a mean-field microkinetic model on rev-vdW-DF2 (worse than guessing on published processes) run on thermal ALD of TiSi2 on Si/Ti-terminated C54-TiSi2(131) (axes a < b < c) from Ti(CH3CH(CH3)O)4, then Si2Cl6, then H2, doses: 10 Pa for 2 s then 100 Pa for 10 s then 100 Pa for 10 s, with 5 s purges (remark: this model missed its lab check; growth from the precursor alone may be false; the model has no sink for the precursor's carbon, so any that stays limits growth; saturation is unsure, as dense layers rebuild the surface; no growth of TiSi2, with solid TiC favoured; that may be false, as this functional puts deposition too far uphill) finished: net Si gain per ALD cycle at a substrate temperature of 100 °C = 0.00 atoms/nm², net Ti gain per ALD cycle at a substrate temperature of 100 °C = 0.00 atoms/nm², net Si gain per ALD cycle at a substrate temperature of 200 °C = 0.0064 atoms/nm², net Ti gain per ALD cycle at a substrate temperature of 200 °C = 0.00 atoms/nm²
a mean-field microkinetic model on r2SCAN+rVV10//rev-vdW-DF2 (worse than guessing on published processes) run on thermal ALD of ZrSi2 on Si-terminated ZrSi2(021) (axes c < a < b) from Zr(CH3)2Cp2, then SiH2Cl2, doses: 10 Pa for 2 s then 100 Pa for 10 s, with 5 s purges (remark: this model missed its lab check; the model has no sink for the precursor's carbon, so any that stays limits growth; some by-products' volatility is assumed; no growth of ZrSi2, with solid SiC favoured; that may be false, as this functional puts deposition too far uphill) finished: net Si gain per ALD cycle at a substrate temperature of 100 °C = 0.00 atoms/nm², net Zr gain per ALD cycle at a substrate temperature of 100 °C = 0.00 atoms/nm², net Si gain per ALD cycle at a substrate temperature of 200 °C = 0.00 atoms/nm², net Zr gain per ALD cycle at a substrate temperature of 200 °C = 0.00 atoms/nm², net Si gain per ALD cycle at a substrate temperature of 300 °C = 0.00 atoms/nm², net Zr gain per ALD cycle at a substrate temperature of 300 °C = 0.00 atoms/nm²